With PBEsol, we obtain for the (100) ordered Ge0.25Si0.75 surface [Pmn2_1] (slab thickness 7.8 Å, H-passivated) an E_vac − E_VBM of 4.63 eV.

With PBEsol, we obtain for the (110) surface of chalcopyrite AgInS2 [I-42d] (8.2 Å film) an E_vac − E_VBM of 5.83 eV.